Calculated properties

BaAu5Ga3 in Cmcm by r2SCAN → intensity reflection coefficient at 450 nm 57 %, intensity reflection coefficient at 550 nm 63 %, intensity reflection coefficient at 633 nm 66 %, intensity reflection coefficient at 650 nm 67 %
Au6 Ba1 Mg12 in R-3m by r2SCAN → intensity reflection coefficient at 450 nm 72 %, intensity reflection coefficient at 550 nm 75 %, intensity reflection coefficient at 633 nm 73 %, intensity reflection coefficient at 650 nm 73 %
Au4 Cu1 Sn1 in Pmmm by r2SCAN → intensity reflection coefficient at 450 nm 65 %, intensity reflection coefficient at 550 nm 71 %, intensity reflection coefficient at 633 nm 75 %, intensity reflection coefficient at 650 nm 76 %
Cr2 Si1 V1 in P4_2/mmc by r2SCAN → intensity reflection coefficient at 450 nm 64 %, intensity reflection coefficient at 550 nm 63 %, intensity reflection coefficient at 633 nm 64 %, intensity reflection coefficient at 650 nm 64 %